Calculated properties

At the r2SCAN on r2SCAN+rVV10 geometries level, a Cl atom (bonded to W; one of 2 alike) of intact adsorbed WCl6 on clean Rh(111) (coverage 1.01 per nm²) (remark: at best metastable, as a reacted form is lower; a charge-transfer final state, so the main line may lie higher) shows a Bader charge on Cl in the core-hole state, including the charge of the hole of 0.03 e and a Bader electrons gained by the adsorbate upon core-hole creation (overestimates the charge transfer) of 0.91. At the r2SCAN on r2SCAN+rVV10 geometries level, a Cl atom (in ClF, which has no bond to the surface; bonded to F; accepting 2 H bonds from N) of reacted ClF3 (split into ClF2 (on Ti) and F (on Ti)) on NH-terminated TiN(111) (1 ML of NH on the sites of the next N layer) (coverage 1.08 per nm²) (remark: an idealized termination; other products may be lower) shows a ground-state Bader charge of Cl of 0.34 e. At the r2SCAN on r2SCAN+rVV10 geometries level, a Cl atom (in Cl3HMoO; bonded to Mo, and to Hf of the surface; one of 2 alike) of the adsorbed product of the step O-MoCl4* + H2O → O-MoCl3(OH)* + HCl (earlier: MoCl5 binds at O-H and loses Cl as HCl) on hydroxylated monoclinic HfO2(-111) surface (2.3 terminal OH/nm², 2.3 bridging OH/nm²) (coverage 0.76 per nm²) (remark: the product may have lower forms) shows a ground-state Bader charge of Cl of -0.66 e, a Bader charge on Cl in the core-hole state, including the charge of the hole of 0.01 e, a Bader electrons gained by the adsorbate upon core-hole creation (overestimates the charge transfer) of 0.20 and a full span of initial-state Cl 2p3/2 XPS shifts within the set of like atoms (highest − lowest) of 0.20 eV. According to r2SCAN on r2SCAN+rVV10 geometries, a Cl atom (bonded to 2 Zr of the surface) of reacted PCl3 (split into Cl2P (on O and Zr) and Cl (on Zr)) on bare monoclinic ZrO2(-111) (coverage 0.75 per nm²) (remark: other products may be lower) has a ground-state Bader charge of Cl of -0.71 e, a Bader charge on Cl in the core-hole state, including the charge of the hole of 0.01 e and a Bader electrons gained by the adsorbate upon core-hole creation (overestimates the charge transfer) of 0.23.